Computed values

Compound	Symmetry	Method	Mean atomic volume [Å^3/atom]
monoclinic GeSiO4	Cc, No. 9	revTPSS	15.6
TaNb2C3	P-6m2	PET-MAD-S 1.6 (machine-learned potential)	13.1